According to WC, ordered Cd0.25Zn0.75Se0.75Te0.25 in P3m1, trigonal has a calculated E_gap of 0.0 eV.
At the GFN1-xTB (tight binding) level, InN in F-43m (+2.4% biaxial strain in the (001) plane) shows a strain energy of 6.470 meV/atom and a mean in-plane stress σ_∥ (positive = tensile) of 2.456 GPa.